Computed values

isolated neutral Cu–Mo atom pair, positive sign corresponds to δ+ on Mo, lowest electronic state obtained by scalar-relativistic r2SCAN → dipole moment at a separation of 0.7 Å 3.66 D, dipole moment at a separation of 0.8 Å 4.06 D, dipole moment at a separation of 0.9 Å 4.30 D, dipole moment at a separation of 1 Å 4.27 D, dipole moment at a separation of 1.1 Å 4.09 D, dipole moment at a separation of 1.2 Å 3.87 D
cristobalite-like germanium diselenide [I-42d], As-on-Se substitution by r2SCAN+rVV10 → Bader charge of the As atom in charge state +1 0.14 e, Bader charge of the As atom in charge state 0 -0.06 e, Bader charge of the As atom in charge state -1 -0.30 e
gas-phase elimination of atomic fluorine from ZnFCl⁺ yielding ZnCl⁺ by ωB97M-V//ωB97X-D3(BJ) (remark: not checked against measurements) → D(0 K) 2.02 eV
amorphous In-Ga-Zn oxide (In:Ga:Zn = 3:2:1), In atom (neighbours O at 2.08, 2.15, 2.21, 2.21 and 2.26 Å; nearest metal Zn at 3.33 Å; 5.16 Å from the defect) at an O vacancy (charge +1; the missing O was bonded to 2 In, 1 Ga and 1 Zn; nearest metals Ga at 2.0 Å, Zn at 2.5 Å, In at 2.7 Å, In at 3.1 Å and In at 3.6 Å) by HSE06 on r2SCAN geometries (remark: a learned potential made the glass; it may ionize in a larger cell; this form is never the stable one in HSE06) → s contribution to the local spin moment in the PAW sphere 0.011 electrons, α minus β p-electron population in the atom's PAW sphere 0.005 electrons, d-projected spin population within the atomic PAW sphere 0.001 electrons